Computed values

At the GGA-PBEsol level, Rb$_2$CaZn$_2$Se$_3$S in Cm shows a static dielectric constant ε$_0$ of 10.4. According to GGA-PBEsol, GaAl$_3$SbPAs$_2$ in Amm2 (remark: doubtful) has a static dielectric constant ε$_0$ of 12.8. At the GGA-PBEsol level, ordered Zr$_{0.75}$Ti$_{0.25}$O$_2$ in Immm shows a static dielectric constant ε$_0$ of 71.4. According to GGA-PBEsol, Ta$_4$Pt$_4$Al$_3$In in P-43m (remark: doubtful) has a static dielectric constant ε$_0$ of 28.6.